Calculated properties

Calculations on CuMgFeO3 (P2_1/m, monoclinic) with r2SCAN+U yield a magnetic moment of 0.00 μB/atom. Calculations on MnTa7Nb8S8 (P4mm) with r2SCAN+rVV10 (remark: the magnetic order is undecided) yield a magnetic moment of 0.13 μB/atom. With r²SCAN, we obtain for TiCu3Au2 (P-1) a magnetic moment of 0.00 μB/atom. With r2SCAN+rVV10, we obtain for C3Sb4 (P321) a magnetic moment of 0.00 μB/atom. Calculations on ordered Hf0.5Zr1.5C (P-6m2, hexagonal) with r²SCAN yield a magnetic moment of 0.00 μB/atom. Calculations on MgNi2GeO5 (C2/m, monoclinic) with r2SCAN+U yield a magnetic moment of 0.00 μB/atom. With r²SCAN, we obtain for AlPON2 (Cc, monoclinic) a magnetic moment of 0.00 μB/atom. With r2SCAN+rVV10, we obtain for KIrSi (P4/nmm, tetragonal) a magnetic moment of 0.00 μB/atom. With r²SCAN, we obtain for YInTiO5 (Pbam, orthorhombic) a magnetic moment of 0.00 μB/atom. With r²SCAN, we obtain for CsSrRhH6 (F-43m) a magnetic moment of 0.00 μB/atom. With r2SCAN+rVV10, we obtain for Ag3SbO3 (P-3, trigonal) a magnetic moment of 0.00 μB/atom. With r2SCAN+rVV10, we obtain for Ni2InBi3 (Cmcm) a magnetic moment of 0.00 μB/atom. Calculations on FeCoIrPt (P4mm, tetragonal) with r²SCAN yield a magnetic moment of 0.00 μB/atom. With r²SCAN, we obtain for Zr2TaNb2Mn6Fe2Al2 (I-4) a magnetic moment of 0.00 μB/atom. With r2SCAN+U, we obtain for KTi2F7 (I4/mmm, tetragonal) a magnetic moment of 0.00 μB/atom. Calculations on CuTaWO7 (P-1, triclinic) with r2SCAN+rVV10 (remark: the magnetic order is undecided) yield a magnetic moment of 0.00 μB/atom. With r²SCAN, we obtain for BaAlRhO4 (P2_1/m, monoclinic) a magnetic moment of 0.00 μB/atom. With r2SCAN+U, we obtain for Cu2Zn3NiV4O16 (C2/m, monoclinic) a magnetic moment of 0.00 μB/atom. With r2SCAN+rVV10, we obtain for RhZn3Sb3 (Cmcm) a magnetic moment of 0.00 μB/atom. Calculations on AcSbS3 (C2/c) with r2SCAN+rVV10 yield a magnetic moment of 0.00 μB/atom. With r²SCAN, we obtain for Co2CrGa Heusler alloy a magnetic moment of 0.78 μB/atom. In experiments on it, the saturation moment per atom is 0.752 μB (L2_1 Heusler). Calculations on MoMn3As3 (P2/m, monoclinic) with r2SCAN+rVV10 yield a magnetic moment of 1.00 μB/atom. Calculations on PtAu2MoO6 (Pbca) with r²SCAN yield a magnetic moment of 0.00 μB/atom. With r2SCAN+rVV10, we obtain for Co3Sn3As4 (C2, monoclinic) a magnetic moment of 0.07 μB/atom. With r²SCAN, we obtain for RuSiO4 (Cmcm) a magnetic moment of 0.00 μB/atom. Calculations on LaLu2N3 (P6_3/mmc, hexagonal) with r²SCAN yield a magnetic moment of 0.00 μB/atom. Calculations on HgNi3SbO8 (R-3m) with r2SCAN+U (remark: the magnetic order is undecided) yield a magnetic moment of 0.08 μB/atom. With r²SCAN, we obtain for Zn3CoTaN4 (P1) a magnetic moment of 0.22 μB/atom. Calculations on Hf2TaC2N (R-3m, rhombohedral) with r²SCAN yield a magnetic moment of 0.00 μB/atom. With r²SCAN, we obtain for MoCoB (Pnma, orthorhombic) a magnetic moment of 0.00 μB/atom. With r2SCAN+rVV10, we obtain for NiVTe2 (Pmna) a magnetic moment of 0.00 μB/atom. Calculations on Cs4MnFe3O8 (P1, triclinic) with HSE06 (remark: the magnetic order is undecided) yield a magnetic moment of 0.06 μB/atom.